DFT results

At the HSE06 ΔSCF on r2SCAN geometries level, As on Si's site in beta-Si3N4 (P63/m) (charge +1, atom: N with 2 Si at 1.76 Å and 1 As at 1.78 Å, 1.8 Å from the defect) (remark: such values missed their lab check) shows a N 1s core-level shift relative to the same site in the perfect crystal of 1.34 eV and a ΔE_B(N 1s) relative to the perfect-crystal N site average of 1.44 eV. At the HSE06 ΔSCF on r2SCAN+rVV10 geometries level, an N atom (in C16H41HfN4; bonded to H, 2 C and Hf; donating an H bond to O) of reacted Hf(NEt2)4 (turned into C16H41HfN4 (with H from the slab, on O)) on α-cristobalite SiO2 (101) with silanol number α_OH = 4.9 nm⁻² (single silanols) (adsorbed at an areal density of 0.61/nm²) (remark: not checked against measurements; other products may be lower) shows a core-level N 1s binding-energy shift (relative to N bonded to 2 C and Hf in gaseous Hf(NEt2)4) of 2.23 eV. According to r2SCAN ΔSCF on r2SCAN+rVV10 geometries, an N atom (in C8H25N4Sn; bonded to 2 C and Sn; accepting an H bond from O) of reacted Sn(NMe2)4 (turned into C8H25N4Sn (with H from the slab, on Hf and O)) on amorphous HfO2 with 6.7 OH per nm² (coverage 0.84 per nm²) (remark: not checked against measurements; one small patch, and a learned potential made the glass; other products may be lower) has a N 1s core-level shift relative to N bonded to 2 C and Sn in gas-phase Sn(NMe2)4 of -0.56 eV, an initial-state N 1s binding-energy shift vs. N bound to 2 C and Sn in gas-phase TDMASn of 0.42 eV and a final-state (screening) part of the N 1s shift (relative to N bonded to 2 C and Sn in gaseous Sn(NMe2)4) of -0.98 eV. At the HSE06 ΔSCF on r2SCAN geometries level, a Ga monovacancy in wurtzite GaN (P6_3mc) (charge -3, atom: N with 3 Ga at 1.84 to 1.85 Å, 2.1 Å from the defect) (remark: such values missed their lab check) shows an E_B(N 1s) − E_B(N 1s, perfect crystal) of -2.62 eV.